Simulation summary

amorphous SiO₂ with 4.1 OH/nm², reaction AsH3 → AsH2* + H* (with the H going to the surface's O, opening one of the surface's Si-O bonds), 1.45 nm² slab cell, gas phase at 10 Pa / transition-state theory on optB88-vdW//r²SCAN+rVV10 (remark: r2SCAN+rVV10 missed its lab check on sticking probabilities; one patch of a glass that a learned potential made; the slab has a lower form) / activation energy for reaction out of the adsorbed state from the Arrhenius equation at 250 °C 2.20 eV / log k (base 10, k in s⁻¹) for the surface reaction from the adsorbed state at 250 °C -9.2 / log10 k_r (reverse reaction, k_r in s⁻¹) at 250 °C 2.4 / log10 of the forward turnover frequency in s⁻¹ at 250 °C, neglecting the reverse reaction -15.8
Cu₂O(100) with bridging OH at an areal density of 5.6/nm², standing in for copper's native oxide, reaction O-H* + Ru(tmm)(CO)3 → O-Ru(CO)3(tmm·H)* (Ru(tmm)(CO)3 = tricarbonyl(trimethylenemethane)ruthenium) at a full inhibitor layer of (dimethylamino)trimethylsilane (bound by SiMe3(NMe2) + H* → SiC3H9* + C2H7N; 2.8 per nm²), 1.43 nm² slab cell, gas phase at 10 Pa / transition-state theory on r²SCAN+rVV10 (remark: not checked against measurements; from a constrained structure, not a true saddle; with estimated vibrations) / activation energy for reaction out of the adsorbed state from the Arrhenius equation at 250 °C 3.68 eV / log10 of the pre-exponential factor for the reaction from the adsorbed state in s⁻¹ at 250 °C 12.9 / log k (base 10, k in s⁻¹) for the surface reaction from the adsorbed state at 250 °C -22.6 / log10 of the reaction probability at 250 °C -38.0
bare Cu(111), reaction RuCp2 → C10H9Ru* + H* (by C-H scission; RuCp2 = bis(cyclopentadienyl)ruthenium), 0.88 nm² cell, gas at 10 Pa / transition-state theory on optB88-vdW//r²SCAN+rVV10 (remark: r2SCAN+rVV10 missed its lab check on sticking probabilities) / activation energy for reaction out of the adsorbed state from the Arrhenius equation at 250 °C 0.94 eV / log k (base 10, k in s⁻¹) for the surface reaction from the adsorbed state at 250 °C 3.2 / log10 k_r (reverse reaction, k_r in s⁻¹) at 250 °C 6.5 / log10 of the reaction probability at 250 °C -7.0
amorphous Si₃N₄ surface with 4.3 NH₂ nm⁻² and 4.3 NH nm⁻², reaction N-H* + SiMe2Cl2 → N-SiMe2Cl* + HCl (SiMe2Cl2 = dichlorodimethylsilane), 1.16 nm² slab cell, gas phase at 10 Pa / transition-state theory on ωB97M-V//r²SCAN+rVV10 (remark: r2SCAN+rVV10 missed its lab check on sticking probabilities; its edge-sharing tetrahedra may be unusually reactive; one patch of a glass that a learned potential made; the slab has a lower form) / activation energy for reaction out of the adsorbed state from the Arrhenius equation at 250 °C 0.64 eV / log k (base 10, k in s⁻¹) for the surface reaction from the adsorbed state at 250 °C 6.3 / log10 of the reaction probability at 250 °C -5.6
clean Mo(110) surface, reaction iPrOH → OiPr* + H* (by O-H scission; iPrOH = isopropanol), 1.12 nm² slab cell, gas phase at 10 Pa / transition-state theory on optB88-vdW//r²SCAN+rVV10 (remark: r2SCAN+rVV10 missed its lab check on sticking probabilities) / activation energy for reaction out of the adsorbed state from the Arrhenius equation at 250 °C 0.15 eV / log k (base 10, k in s⁻¹) for the surface reaction from the adsorbed state at 250 °C 11.5 / log10 k_r (reverse reaction, k_r in s⁻¹) at 250 °C -4.0 / log10 of the reaction probability at 250 °C 0.0
TiN(111) capped by 1 ML O in the next-layer N positions, with one in three O bearing H, reaction O-H* + HfCl4 → O-HfCl3* + HCl at a full inhibitor layer of trimethoxy(propyl)silane (bound by Si(nPr)(OMe)3 + H* → SiC5H13O2* + CH4O; 1.8 per nm²), less one molecule per cell,, 1.62 nm² slab cell, gas phase at 10 Pa / transition-state theory on r²SCAN+rVV10 (remark: not checked against measurements; with estimated vibrations) / activation energy for reaction out of the adsorbed state from the Arrhenius equation at 250 °C 0.69 eV / log10 of the pre-exponential factor for the reaction from the adsorbed state in s⁻¹ at 250 °C 13.1 / log k (base 10, k in s⁻¹) for the surface reaction from the adsorbed state at 250 °C 6.5 / log10 k_r (reverse reaction, k_r in s⁻¹) at 250 °C 3.0 / Arrhenius activation energy of the gaseous product's desorption step, 250 °C 0.31 eV / log10 of the frequency factor for desorption of the gaseous product in s⁻¹ at 250 °C 14.4
bare W(110), reaction C6H6N* + H2O → aniline + OH* at a full inhibitor layer of aniline (bound by aniline → C6H6N* + ½ H2; 2.0 per nm²), 1.48 nm² cell, gas at 10 Pa / transition-state theory on r²SCAN+rVV10 (remark: this method missed its lab check on layers' densities and losses; a higher saddle may lie on the way; includes a rearrangement of the surface; the saddle covers only part of the step; the top comes before the co-reactant splits) / activation energy for reaction out of the adsorbed state from the Arrhenius equation at 250 °C 0.74 eV / log10 of the pre-exponential factor for the reaction from the adsorbed state in s⁻¹ at 250 °C 15.4 / log k (base 10, k in s⁻¹) for the surface reaction from the adsorbed state at 250 °C 8.3
clean Ru(0001) surface, reaction MoCl5 → MoCl4* + Cl* at a full inhibitor layer of acetylacetone (enol) (bound by Hacac → C5H7O2* + ½ H2; 2.5 per nm²), 1.57 nm² slab cell, gas phase at 10 Pa / transition-state theory on r²SCAN+rVV10 (remark: not checked against measurements; from a constrained structure, not a true saddle; the adsorbed precursor is ionized, so this holds only at about one per cell; the inhibitors move aside, over an unknown barrier; the rate leaves out the wait in a deeper state, so may be far too fast; the top may be a constrained point on the way into the layer; with estimated vibrations) / activation energy for reaction out of the adsorbed state from the Arrhenius equation at 400 °C 0.60 eV / log10 of the pre-exponential factor for the reaction from the adsorbed state in s⁻¹ at 400 °C 12.4 / log k (base 10, k in s⁻¹) for the surface reaction from the adsorbed state at 400 °C 7.9
amorphous HfO₂ with 6.7 OH/nm², reaction O-H* + HfCl4 → O-HfCl3* + HCl at a full inhibitor layer of butanethiol (bound by BuSH + OH* → C4H9S* + H2O; 3.3 per nm²), 1.19 nm² slab cell, gas phase at 10 Pa / transition-state theory on rev-vdW-DF2//r²SCAN+rVV10 (remark: not checked against measurements; from a constrained structure, not a true saddle; one patch of a glass that a learned potential made; with estimated vibrations) / activation energy for reaction out of the adsorbed state from the Arrhenius equation at 250 °C 0.69 eV / log k (base 10, k in s⁻¹) for the surface reaction from the adsorbed state at 250 °C 6.5 / log10 of the reaction probability at 250 °C -0.3
amorphous TiO2 with 4.1 OH per nm², reaction O-H* + HfCl4 → O-HfCl3* + HCl at a full inhibitor layer of 3-hexyne (bound by hexyne + H* → C6H11*; 2.7 per nm²), 1.46 nm² cell, gas at 10 Pa / transition-state theory on r²SCAN+rVV10 (remark: not checked against measurements; a higher saddle may lie on the way; an unconfirmed saddle; one patch of a glass that a learned potential made; the rate leaves out the wait in a deeper state, so may be far too fast; with estimated vibrations) / activation energy for reaction out of the adsorbed state from the Arrhenius equation at 250 °C 0.94 eV / log10 of the pre-exponential factor for the reaction from the adsorbed state in s⁻¹ at 250 °C 13.1 / log k (base 10, k in s⁻¹) for the surface reaction from the adsorbed state at 250 °C 4.0 / log10 k_r (reverse reaction, k_r in s⁻¹) at 250 °C 12.7 / log10 of the reaction probability at 250 °C 0.0
amorphous Ta2O5 with 4.7 OH per nm², reaction C4H12NOSi* + H2O → C4H13NOSi + OH* at a full inhibitor layer of bis(dimethylamino)dimethylsilane (bound by SiMe2(NMe2)2 + H* → SiC4H12N* + C2H7N; 3.1 per nm²), 1.27 nm² cell, gas at 10 Pa / transition-state theory on optB88-vdW//r²SCAN+rVV10 (remark: r2SCAN+rVV10 missed its lab check on layers' densities and losses; a lower path may exist; one patch of a glass that a learned potential made; the products lie above the transition state; the slab has a lower form) / activation energy for reaction out of the adsorbed state from the Arrhenius equation at 250 °C 0.64 eV / log k (base 10, k in s⁻¹) for the surface reaction from the adsorbed state at 250 °C 6.6 / log10 of the reaction probability at 250 °C -9.3
clean (001) surface of C54-TiSi₂, reaction Hf(NMe2)4 → C8H23HfN4* + H* (by C-H scission; Hf(NMe2)4 = tetrakis(dimethylamido)hafnium) at a full inhibitor layer of (dimethylamino)trimethylsilane (bound by SiMe3(NMe2) → SiC3H9* + C2H6N*; 1.3 per nm²), 1.57 nm² slab cell, gas phase at 10 Pa / transition-state theory on rev-vdW-DF2//r²SCAN+rVV10 (remark: not checked against measurements; the slab has a lower form; with estimated vibrations) / activation energy for reaction out of the adsorbed state from the Arrhenius equation at 250 °C 0.96 eV / log k (base 10, k in s⁻¹) for the surface reaction from the adsorbed state at 250 °C -1.1 / log10 k_r (reverse reaction, k_r in s⁻¹) at 250 °C 7.9 / log10 of the reaction probability at 250 °C -15.3
monoclinic ZrO₂(1̄11), hydroxylated (4.5 bridging OH per nm²), reaction O-H* + MoO2Cl2 → O-MoO2Cl* + HCl, 1.33 nm² slab cell, gas phase at 10 Pa / transition-state theory on optB88-vdW//r²SCAN+rVV10 (remark: r2SCAN+rVV10 missed its lab check on sticking probabilities; a higher saddle may lie on the way; includes a rearrangement of the surface; the saddle covers only part of the step) / activation energy for reaction out of the adsorbed state from the Arrhenius equation at 250 °C 0.52 eV / log k (base 10, k in s⁻¹) for the surface reaction from the adsorbed state at 250 °C 7.3